Simulation summary

AgMnTiSe$_{4}$ (space group Imma) | HSE | magnetic moment per atom: 0.0 μB/atom
Fe$_{9}$Co$_{2}$Pd (space group P4/mmm) | r²SCAN (remark: without LO-TO splitting) | maximum zone-center phonon frequency (no LO-TO splitting): 302 cm^-1
In$_{2}$Ge (space group Fm$\bar{3}$m) | PET-MAD-S 1.6 (machine-learned potential) | C11: 40.22 GPa | C12: 38.42 GPa | C44: -14.38 GPa
TaMo$_{8}$ (space group I4/mmm), +1.5% isotropic strain within the (100) plane | GGA-PBEsol | mean atomic volume: 16 Å^3/atom
Ru$_{5}$Co$_{2}$ (space group C2/m), parallel (FM) spin order | r²SCAN | magnetic moment per atom: 0.6 μB/atom
Fr2KI3 (space group P-3m1), P-3m1 order with 33% unlike pairs | r²SCAN | computed E$_{g}$: 4.1 eV
MnAl$_{2}$TiO$_{6}$ (space group R3), +0.5% isotropic strain within the (0001) plane | rigid-ion Morse (force field) (remark: not the ground state) | strain energy per atom: 0.676 meV atom⁻¹ | average in-plane stress (tensile positive): 2.217 GPa
Ti5TeS3 (space group Cm) | DFT-LDA (remark: doubtful: it includes the strain energy of another functional's geometry) | heat of formation: -1.3 eV per atom
Al$_{3}$Si$_{5}$N$_{9}$O (space group Pbcm) | SevenNet-0 (machine-learned potential) (remark: without LO-TO splitting) | maximum zone-center phonon frequency (no LO-TO splitting): 1248 cm^-1
TaPdTe$_{4}$ (space group Cm), +0.5% isotropic strain within the (100) plane | MGGAC | D(E) averaged from about 0.2 eV below to about 0.2 eV above E$_{F}$: 0.539 states/eV per atom
Hf$_{6}$SnBi$_{2}$ (space group P$\bar{6}$2m) | GGA-PBEsol | lowest ω$_{opt}$(Γ) (< 0 if imaginary): 52.10 cm^-1
BaCaHf$_{2}$O$_{6}$ (space group Pmm2) | SevenNet-l3i5 (machine-learned potential) | lowest ω$_{opt}$(Γ) (< 0 if imaginary): 72.98 cm^-1
InCdCrBr$_{6}$ (space group P312) | GGA-PBEsol | CBM effective mass: 0.93 mₑ
Sc3Zn (space group Pm-3m) | r²SCAN | C44: 44.73 GPa | Poisson's ratio from the Hill-averaged bulk and shear moduli: 0.252 | polycrystalline longitudinal sound velocity: 5.322 km/s | aggregate shear-wave velocity V$_{S}$: 3.064 km/s | Debye temperature from elastic constants: 366.1 K
In4NPAs2 (space group P3m1), at 2 GPa | r²SCAN | lattice constant a: 4.048 Å | unit cell dimension c: 13.37 Å | ρ$_{calc}$: 5.727 g/cm^3 | mean nearest-neighbor separation: 2.419 Å
Cu$_{2}$ZnSiSSe$_{3}$ (space group Cm) | LC-ωPBE (remark: doubtful: the result may have an error that comes from the set-up or the analysis) | strong optical absorption onset E$_{onset}$ at 10 μm⁻¹: 6.715 eV
VCr$_{7}$ (space group P4/mmm) | HSE | mean atomic volume: 11 Å^3/atom
Cu$_{2}$SnSiP$_{4}$ (space group Aem2) | PET-OMAD-S (machine-learned potential) | mean atomic volume: 19 Å^3/atom
Ti2Nb2CrN5 (space group R3m) | GGA-PBEsol | ρ$_{calc}$: 6.974 g/cm^3 | mean nearest-neighbor separation: 2.106 Å | lattice constant a: 3.008 Å | unit cell dimension c: 73.59 Å
Se$_{2}$S (space group C2) | rev-vdW-DF2 (remark: doubtful: it relaxed to a cell whose proportions differ from the given one's by over 8%) | CBM effective mass: 0.21 mₑ
Co$_{2}$Ag$_{3}$Ir$_{3}$ (space group Amm2), using the Co$_{2}$Ag$_{3}$Cu$_{3}$ cell parameters | HSE | computed E$_{g}$: 0.0 eV
W$_{4}$AuGeC$_{2}$ (space group P$\bar{6}$m2) | GGA-PBEsol | D(E) averaged from about 0.2 eV below to about 0.2 eV above E$_{F}$: 0.550 states/eV per atom | shear modulus (VRH average): 88.36 GPa | VRH Young's modulus: 237.9 GPa | C11: 365.3 GPa | C12: 162.8 GPa | C13: 227.6 GPa
CaNiSi$_{2}$ (space group R$\bar{3}$m) | HSE (remark: doubtful: differences from other cells or methods may come from unequal k-meshes, smearings or other settings) | shear modulus (VRH average): 51.85 GPa | VRH Young's modulus: 130.4 GPa
chalcopyrite CdGeAs$_{2}$ (space group I$\bar{4}$2d), -1.5% isotropic strain within the (110) plane | r²SCAN | mean atomic volume: 25 Å^3/atom